First-principles data

We ran r2SCAN meta-GGA on Zr3Ag2Al7 (space group R-3m) and found that its interband part of Im ε(ω) at a photon energy of 3 eV is 19 and its interband part of Im ε(ω) at a photon energy of 5 eV is 11.